optB88-vdW//rev-vdW-DF2 gives the MoF6/Mo(111) adsorption system (remark: the same calculation in rev-vdW-DF2 missed its lab check) an adsorption energy ΔE_ads (exothermic negative) of -3.51 eV and a formation energy w.r.t. Mo(s) + HF(g) + H2(g) of -5.39 eV. ωB97M-V//ωB97X-D3(BJ) predicts that the gas-phase dissociative electron attachment e⁻ + Zn(allyl)Cl → ZnCl + allyl⁻ (remark: not checked against measurements) has a thermochemical threshold at 0 K of 2.00 eV.